Computed values

tetragonal silicon disulfide(112) surface (I4̄2d, tetragonal), outermost layer a half layer of S, subsurface Si, from the bulk band edges by DFT (r2SCAN) → ionization energy 6.9 eV